DFT results

Co3PdSi4 in No. 146 by GFN1-xTB (tight binding) -> G_VRH 55.41 GPa, E_Hill 149.3 GPa, second-order elastic constant C11 244.2 GPa, second-order elastic constant C12 135.7 GPa, second-order elastic constant C13 126.3 GPa, second-order elastic constant C33 211.4 GPa
InGa3Al2N6 in No. 8, +2% biaxial strain in (001), no Poisson relaxation by LDA -> computed band-gap energy 1.58 eV